crystal; system; theory; remark; total in-plane IR intensity per cell (both components added) [km/mol]
a-SiO2 surface at a coverage of 4.1 OH/nm²; "band of the torsion of OH bonded to Si (one mode per cell) at the reacting site before the step O-H* + O-Ru(EtCp)* → (O)2Ru* + EtCpH (earlier: Ru(EtCp)(dmpd) binds at O-H and loses dmpd as Hdmpd; dmpd = 2,4-dimethylpentadienyl), 1.5 nm² cell"; DFT (PBEsol); "not checked against measurements; one small patch, and a learned potential made the glass; rough, from few k-points"; 120